Calculated properties

compound; space group; method; result
CaMg2As2; No. 164; PBEsol; highest zone-centre vibration of the computed cell 277.7 cm⁻¹
antifluorite Na2O; -; PBEsol; highest zone-centre vibration of the computed cell 350.9 cm⁻¹
HfBe7; No. 187; PET-OMAD-S (machine-learned potential); highest zone-centre vibration of the computed cell 619.3 cm⁻¹
ordered Sr1.5Ca0.5ZnN2; No. 38; PET-OMAD-S (machine-learned potential); "highest zone-centre vibration of the computed cell 678.9 cm⁻¹; energy of mixing from Ca2ZnN2 and Sr2ZnN2 in the I4/mmm structure 18.69 meV/atom"